r2SCAN-D4//PBE0-D3(BJ) run on gas-phase reaction Ru(dmpd)2 → Ru(CH3C(CH2)CHC(CH2)CH2) + Hdmpd, Hdmpd: 2,4-dimethyl-1,3-pentadiene, dmpd: 2,4-dimethylpentadienyl (remark: the same calculation in ωB97M-V missed its lab check on main-group barriers; the saddle lies below the separated products) finished: activation enthalpy ΔH‡ at 298 K, one step = 239.2 kJ/mol
r2SCAN-D4//ωB97X-D3(BJ) run on intermediate formed when TaBr5 undergoes gas-phase ligand exchange with BH3 to yield TaHBr4 and BH2Br, spin multiplicity 1, containing both the breaking and the forming bonds (remark: not checked against measurements) finished: ΔH_298 with respect to the isolated reactants = -80.1 kJ/mol
PBEsol on HSE06 geometries run on 4H-SiC, O–O complex (O_C–O_i), 4H polytype, charge +1, spin 1/2, on the hexagonal site of C, about Cs symmetry, nucleus: Si with 4 C at 1.86 to 1.89 Å, 2.97 Å from the atom with the most spin, mean of 2 alike (remark: this charge is never the stable one; the isotropic part lacks core polarization) finished: Fermi-contact hyperfine coupling a for silicon-29 = -26.7 MHz, ²⁹Si anisotropic HFCC A_aniso (A∥ = A_iso + 2A_aniso) = -1.15 MHz
r2SCAN + T-matrix and Boltzmann transport run on wurtzite ZnO (space group P63mc), Er on Zn's site, charge +1, no free-carrier scattering, 1e20 defects/cm³ (remark: this method missed its lab check on dopants that give free carriers; the defect's scattering is probably a little low; the longest shear waves are probably too slow) finished: mean phonon-defect scattering rate τ⁻¹ at 0.5 THz from the force-constant perturbation VK alone = 0.65 ns⁻¹, mean phonon-defect scattering rate τ⁻¹ at 1 THz from the force-constant perturbation VK alone = 9.3 ns⁻¹
PBE0-D3(BJ)//ωB97X-D3(BJ) run on unimolecular decomposition of NbO(NH2)3(g) to Nb(NH2)3(g) and O(g) (remark: not checked against measurements; a structure keeps a stray imaginary mode) finished: BDE(0 K) = 7.72 eV
binary-encounter-Bethe (BEB) theory on Hartree-Fock orbitals with an ωB97M-V threshold run on gaseous SiH2(NEt2)2, name: bis(diethylamino)silane (BDEAS) (remark: not checked against measurements) finished: total ionisation cross section σ_ion for 8 eV electrons = 0.0134 Å², total ionisation cross section σ_ion for 10 eV electrons = 0.432 Å², total ionisation cross section σ_ion for 12 eV electrons = 1.03 Å², total ionisation cross section σ_ion for 15 eV electrons = 3.15 Å², total ionisation cross section σ_ion for 20 eV electrons = 9.39 Å², total ionisation cross section σ_ion for 30 eV electrons = 19.0 Å²
r2SCAN+rVV10 run on a free-standing (-111) film of 8 cation layers cut from monoclinic (P21/c) Hf0.5Zr0.5O2, Hf and Zr in alternate planes, in-plane lattice relaxed, with areas as cut, bare (remark: not checked against measurements) finished: mean M–(μ_2-O) bond distance on the face with the lower vacuum energy level = 1.97 Å, average Bader charge of O bonded to 2 cations at the surface with the lower vacuum level = -1.20 e, mean M–(μ_3-O) bond distance on the face with the lower vacuum energy level = 2.14 Å, average Bader charge of O bonded to 3 cations at the surface with the lower vacuum level = -1.33 e, mean M–(μ_4-O) bond distance on the face with the lower vacuum energy level = 2.19 Å, average Bader charge of O bonded to 4 cations at the surface with the lower vacuum level = -1.36 e
RPBE//rev-vdW-DF2 run on formation of Al(N(CH3)2)2F* and IrF5* from Al(N(CH3)2)2* and IrF6* on the Al/Ir termination of IrAl(110) (remark: this method puts whole depositions too far uphill; the surface itself rearranges) finished: reaction energy at infinite separation of the adsorbed species = -3.05 eV
PBE0-D3(BJ)//ωB97X-D3(BJ) run on the gas-phase dissociative ionization e⁻ + Co(CO)(NO)(SMe2) → Co(NO)(SMe2) + CO⁺ + 2 e⁻ (remark: not checked against measurements) finished: thermochemical threshold at 0 K = 15.63 eV
HSE run on oxygen vacancy in amorphous indium–gallium oxide (In:Ga atomic ratio 2:1), averaged over sites (remark: a learned potential made the glass; not checked against measurements) finished: lowest single-hop barrier, charge +2, vacancy moving = 0.54 eV
r2SCAN+rVV10 run on lone carbon adatom on monolayer WSe2 (remark: the adatom is metastable, as it's lower once it enters or rearranges the surface) finished: minimum adatom–W distance in the ground-state adsorption geometry = 2.07 Å, height h at the preferred adsorption site, above the top atom of the clean surface = -1.66 Å, atoms-in-molecules (AIM) charge at the lowest-energy site = -0.85 e, unsigned Hirshfeld spin moment of the adatom in its ground-state adsorption site = 0.00 Bohr magnetons
ωB97X-D3(BJ) run on gaseous VO(OH)3⁻, doublet, anion of: trihydroxooxovanadium finished: minimum center–ligand bond length r(V–O) = 1.603 Å, longest center-to-ligand V–O distance = 1.898 Å, smallest angle subtended at vanadium by two bonded oxygen atoms = 93 deg, largest angle subtended at V by two O atoms = 117 deg
HSE run on GaP (gallium phosphide), Al at an interstitial site (Al_i) (remark: a lower state may be missing; a charge may not be stable; a further charge may be stable; this method missed its lab check) finished: lowest charge state that is stable = -1 e
r2SCAN+rVV10 run on non-crystalline SiCN hydrogenated to 39 at.% H (cell formula Si36N22C28H54), reaction Si-N + HBr → Si-Br + H-N of one molecule with one Si-N bond, single representative site, d(Si–N) = 1.77 Å, attacked Si coordination: 3 N + 1 C, leaving N coordination: 3 Si, ∠Si–N–Si = 118° and 122° to the breaking bond (remark: not checked against measurements; the glass is a bond-switching model; the molecule is no longer intact at the start) finished: energy of the pre-reaction complex relative to the gas-phase molecule and the bare glass = -0.72 eV
r2SCAN-D4//ωB97X-D3(BJ) run on the gas-phase dissociative ionization e⁻ + AlCl2(dmp) → AlCl(dmp) + Cl⁺ + 2 e⁻, dmp: 3-dimethylaminopropyl (remark: not checked against measurements) finished: thermochemical threshold at 0 K = 18.35 eV
ωB97M-V//r2SCAN+rVV10 run on (2×1) phase of Cl-covered Si(001), reaction SiH2(g) + Cl* → SiH2Cl* (insertion in a surface bond) at a surface Ge atom next to Si, 2.36 nm² surface cell (remark: not checked against measurements; a structure isn't fully relaxed) finished: E_ads of the unreacted molecule (negative = bound) = -1.66 eV, energy of reaction, from isolated reactants to product = -3.05 eV